Computed values

At the RPBE on r2SCAN geometries level, Co migration by the vacancy mechanism in ZrSi2 [Cmcm] (on Si's site, paired with a vacancy of Si, axes c < a < b) (remark: the same calculation in r2SCAN missed its lab check) shows an extrinsic diffusion activation energy (fixed vacancy concentration) of 1.12 eV.
According to PBEsol on r2SCAN geometries, Y migration by the vacancy mechanism in RhAl [Pm-3m] (on Rh's site, paired with a vacancy of Rh) (remark: the same calculation in r2SCAN missed its lab check; may not be converged with the cell's size; an upper bound) has an extrinsic diffusion activation energy (fixed vacancy concentration) of 3.34 eV.
At the optB86b-vdW on r2SCAN geometries level, vacancy-assisted Be migration in trimolybdenum silicide (Mo3Si) [Pm-3n, #223] (on Mo's site, paired with a vacancy of Mo) (remark: the same calculation in r2SCAN missed its lab check; an upper bound) shows an extrinsic diffusion activation energy (fixed vacancy concentration) of 1.31 eV.
At the RPBE on r2SCAN geometries level, vacancy-assisted Hf migration in ruthenium monoaluminide (RuAl) [Pm-3m, #221] (on Al's site, paired with a vacancy of Al) (remark: the same calculation in r2SCAN missed its lab check; a structure wasn't relaxed in its final electronic state; the vacancy wasn't relaxed in its final electronic state) shows an extrinsic diffusion activation energy (fixed vacancy concentration) of 3.09 eV.
According to optB86b-vdW on r2SCAN geometries, vacancy-assisted Fe migration in tantalum(III) nitride (TaN) [P-62m, #189] (on Ta's site, paired with a vacancy of Ta) (remark: the same calculation in r2SCAN missed its lab check; may not be converged with the cell's size) has an extrinsic diffusion activation energy (fixed vacancy concentration) of 3.76 eV.
According to optB86b-vdW on r2SCAN geometries, vacancy-assisted Pt migration in molybdenum monophosphide (MoP) [P-6m2, #187] (on P's site, paired with a vacancy of P) (remark: the same calculation in r2SCAN missed its lab check) has an extrinsic diffusion activation energy (fixed vacancy concentration) of 1.56 eV.
According to PBEsol on r2SCAN geometries, vacancy-assisted Y migration in niobium subnitride (Nb2N) [P-31m, #162] (on Nb's site, paired with a vacancy of Nb) (remark: the same calculation in r2SCAN missed its lab check) has an extrinsic diffusion activation energy (fixed vacancy concentration) of 3.28 eV.
According to r2SCAN, vacancy-assisted Y migration in Ru-Ti compound RuTi [Pm-3m, #221] (on Ti's site, paired with a vacancy of Ti) (remark: this method missed its lab check; an upper bound) has an extrinsic diffusion activation energy (fixed vacancy concentration) of 2.41 eV.